At the rev-vdW-DF2 level, an adsorbed H atom on ScSi(010) with Sc termination (axes c < a < b, 1.7 H atoms/nm², most stable site) (remark: this method missed its lab check on pure metals) shows an adsorption energy (H taken from gaseous ½ H2, negative if exothermic) of -0.34 eV.
At the r2SCAN ΔSCF on r2SCAN+rVV10 geometries level, a C atom (in CH3S; bonded to 3 H and S) of reacted MeSH (split into CH3S (on Si) and H (on Si)) on bare (010) surface of NiSi (space group Pnma, b < a and b < c) (adsorbed at a surface density of 0.89 × 10¹⁴ per cm²) (remark: its lab check passed, but had no case like this; the thin slab distorts; the surface is metastable, as it has a lower form; other products may be lower) shows a core-level C 1s binding energy (from the Fermi level, calibrated to one measured line) of 284.94 eV.